crystal & case & theory & remark & energy of the segregated solute minus that of the solute on a substitutional site in bulk Ru [eV] \\
\hline
Co at the Σ13 (31-40)[0001] symmetric tilt grain boundary in hcp Ru & solute replacing Ru at 0.9 Å from the GB plane, coverage of 1 atom per 0.83 nm² & DFT-r2SCAN & this method missed its lab check & -0.25 \\